Computed values

compound, space group, system, functional, result
Ba2CaPbNb4O12, I4/mmm, -, GGA-PBE, DOS within ~0.4 eV of E_F 0.266 states/eV per atom
(100)-oriented Bi2O2S surface, I4/mmm, 7.6 Å film, GGA-PBEsol, E_surf 0.6 J/m2